crystal & system & theory & result \\
\hline
β-Si3N4(0001) with 6.0 OH and 6.0 NH per nm² & recoil ejection of H from the surface, kick along the outward normal to the H atom, which has 1 H-N bond to the surface and lies 0.69 Å below the highest atom, 1.50 nm² cell at 0 K, one trajectory after a recoil of 5.403 eV & r2SCAN molecular dynamics & site-projected magnetic moment of the H (atomic spheres) at 1.77 fs 0.00 μ_B; site-projected magnetic moment of the H (atomic spheres) at 4.14 fs 0.00 μ_B; site-projected magnetic moment of the H (atomic spheres) at 8.88 fs 0.32 μ_B; site-projected magnetic moment of the H (atomic spheres) at 15.84 fs 0.38 μ_B; site-projected magnetic moment of the H (atomic spheres) at 24.07 fs 0.38 μ_B; site-projected magnetic moment of the H (atomic spheres) at 31.26 fs 0.38 μ_B \\
Al-terminated Al$_3$Ti(110) with H at the transition state for inward diffusion & the weakest-bound atom of a 10.0 H atoms/nm² adlayer (7 per cell), others kept on the surface, between its most stable site within 2.15 Å below the surface and that 2.15–5 Å deep & rev-vdW-DF2 & height of the hydrogen atom over the uppermost atoms of the pristine surface -3.92 angstrom; r(H–nearest Al) 1.69 angstrom; d(H–H) to the nearest other atom of the adlayer 4.88 angstrom; Bader net atomic charge Q(H) -0.98 e \\